Crystal	Space group	Functional	Result
Na6GaAs3	P-1, no. 2	r2SCAN shifted to the HSE06 gap	calculated onset–gap separation (E_onset − E_gap) 0.05 eV; threshold energy for direct absorption of 10 per micrometer 2.32 eV; direct absorption coefficient at 589 nm 6.4 per μm; limiting efficiency of a 0.5-micrometre-thick solar cell based on the direct absorption spectrum 31.2 %
CsAuSe2S	C2/c, no. 15	r2SCAN+rVV10	formation energy from the elements -0.55 eV/atom
Cs2NaAmF6	Fm-3m, no. 225	r2SCAN shifted to the HSE06 gap	n∞ 1.50; electronic part of the relative permittivity (εel) 2.24; refractive index at 589 nm 1.51; Abbe value 87; threshold energy for direct absorption of 1 per micrometer 3.70 eV; calculated onset–gap separation (E_onset − E_gap) 0.06 eV
TbTmS2Br2	Pmm2, no. 25	r2SCAN+rVV10	conduction-band mass along the layers 0.76 m_0; electron DOS mass mde 0.95 m_0; effective density of states in the conduction band at room temperature 2.3e+19 cm⁻³; energy of the next conduction band above the lowest one 0.19 eV; hole mass 0.57 m_0; in-plane hole mass 0.38 m_0
SrSn2Sb2	R-3m, no. 166	r2SCAN+rVV10	stiffness matrix element C11 88.7 GPa; stiffness matrix element C12 21.6 GPa; stiffness matrix element C13 24.7 GPa; stiffness matrix element C33 54.6 GPa; stiffness matrix element C44 37.3 GPa; stiffness matrix element C14 -16.3 GPa
Mg2Zn5Ga3	Ibam, no. 72	r²SCAN	absorption cross section per unit volume of a small sphere in water from 400 to 700 nm 9.4 μm²/μm³; absorption cross section per unit volume of a small sphere in water from 700 to 1350 nm 2.9 μm²/μm³
Sr2Ir3PtSi4	P-4m2, no. 115	r²SCAN	width of the hyperbolic region 0.00 eV; average interband ε₂ between 800 and 2500 nm 43
C9H10ClNO2	P-1, no. 2	HSE06	calculated direct band gap 2.98 eV; calculated SOC-corrected band gap 2.95 eV